Computed values

Task: estimate the DFT-PBEsol result for wurtzite-stannite Cu<sub>2</sub>HgGeS<sub>4</sub> (Pmn2<sub>1</sub>, #31).
Answer: E<sub>form</sub> -0.3 eV/atom

Task: estimate the DFT-r2SCAN result for V<sub>3</sub>PtGeSi<sub>3</sub> (P4mm, #99).
Answer: E<sub>form</sub> -0.1 eV/atom

Q: What does MS0 give for SrTiV2O8 (P-3m1) (remark: doubtful: it includes the strain energy of another functional's geometry)?
A: The E<sub>form</sub> is -2.9 eV/atom.

Q: What does DFT-PBEsol give for Mg<sub>3</sub>Pt<sub>2</sub>Cu (P4/mmm, #123)?
A: The E<sub>form</sub> is -0.6 eV/atom.